DFT results

* Fe3Ag (No. 221), neutral Ag monovacancy, 32-atom supercell, Fe-rich conditions: MACE-MPA-0 (machine-learned potential) energy of formation 2.5 eV
* IrPtGe2 (100) surface (No. 31), 9.1 Å thick film: DFT-PBE vacuum work function 4.8 eV
* Y3In2AlGa2N8 (No. 8): DFT-PBEsol highest Γ-point phonon frequency of the simulation cell 620.7 cm⁻¹, directionally averaged hole effective mass (harmonic mean) 1.123 m0
* NbTi (100) surface (No. 65), 8.1 Å thick film: rev-vdW-DF2 vacuum work function 3.8 eV
* AgAl (No. 156), Au at the Ag position (site 1 of 4), sublattice concentration 1/16: DFT-PBEsol (remark: doubtful) substitution energy -0.2 eV
* Si5C (No. 119): DFT (r2SCAN) density of states within about 0.4 eV of the Fermi energy 0.055 states/eV per atom
* zincite (zinc oxide), N at the O position, 4.17% N-doped: DFT-PBE net spin magnetic moment per cell 0.998 μB, maximum spin magnetic moment on a single atom 0.388 μB
* TaNbCS (010) surface (No. 44), 9.5 Å thick film: DFT-PBEsol average nearest-neighbour interatomic distance 2.262 Å, slab thickness between the outermost nuclei 8.173 Å, closest atom–atom distance 2.110 Å
* Ta2NbSb (No. 40): DFT (r2SCAN) density of states within about 0.4 eV of the Fermi energy 0.449 states/eV per atom, mixing energy relative to Nb3Sb and Ta3Sb in the Pm-3n structure 0.592 meV atom⁻¹
* cubic germanium telluride (100) surface (No. 225), 18.0 Å thick film: DFT (LDA) CBM depth below vacuum 4.1 eV [experimental value: GeTe (R3m): electron affinity 4.2 eV (2e+20 carriers per cm³, from Al-Al2O3-GeTe junction, tunnelling)]
* In6Te3SeS2, 2D sheet: DFT (r2SCAN) E_form -0.6 eV/atom
* In2AlAs3 (No. 6): r2SCAN+D3(BJ) directionally averaged hole effective mass (harmonic mean) 0.126 m0
* ordered Zr0.75Ti0.25N (No. 123), neutral Ti monovacancy, 32-atom simulation cell, +0.75% equibiaxial strain parallel to (001): r2SCAN+SOC density of states within about 0.4 eV of the Fermi energy 0.325 states/eV per atom
* Ge2SiC (No. 115): DFT-PBEsol density of states within about 0.4 eV of the Fermi energy 0.099 states/eV per atom
* ordered Hf0.5Zr0.5O2 (No. 65): hybrid DFT (HSE06) calculated band gap 5.3 eV
* beta-tin nitride: DFT-PBE a-axis length 8.917 Å, c-axis length 3.463 Å, density 5.740 g/cm^3, average nearest-neighbour interatomic distance 2.047 Å, closest atom–atom distance 2.043 Å [experimental value: Sn3N4 (γ, spinel, Fd-3m): density 7.42 g/cm³]
* MgP2SnS6 (No. 5): r2SCAN+rVV10 m_e* 0.82 m0
* MnPBr (100) surface (No. 29), 5.8 Å thick film: DFT-PBE (remark: not the ground state) average nearest-neighbour interatomic distance 2.330 Å, slab thickness between the outermost nuclei 5.375 Å, closest atom–atom distance 2.182 Å
* ordered Cd0.25Mg0.75O (No. 38): DFT-PBEsol density 3.831 g/cm^3, average nearest-neighbour interatomic distance 1.990 Å, a-axis length 3.326 Å, lattice constant b 7.904 Å, c-axis length 8.222 Å, mean nearest-neighbour (NN) distance of magnesium for a coordination number of 4 1.991 Å
* ordered Mg0.5Zn0.5O (No. 123), neutral Zn monovacancy, 32-atom host supercell: DFT-PBEsol (remark: doubtful: the moment doesn't fit the electron count, so bands are partly filled on this k-mesh) net spin magnetic moment per cell 0.512 μB, maximum spin magnetic moment on a single atom 0.053 μB
* RhCo2 (001) surface (No. 71), 15.4 Å thick film: DFT-PBEsol vacuum work function 4.5 eV
* quartz-type germania (0001) surface, 11.5 Å thick film: HSE06@PBE calculated band gap 5.1 eV [experimental value: bulk GeO2 (hexagonal, quartz type, P3121): band gap 6.6 eV]
* NbWMo2Te8 (No. 187): DFT (LDA) calculated band gap 0.0 eV
* SnGeSi6 (P-42m): GFN1-xTB (tight binding) calculated energy separation between the highest filled and lowest empty states 0.000 eV